formula	symmetry	theory	nearest neighbours (Nb–O) [Å]	nearest neighbours (Ac–O) [Å]	nearest neighbours (K–O) [Å]
KAc2NbO6	C2/m	r²SCAN	1.83	2.45	2.66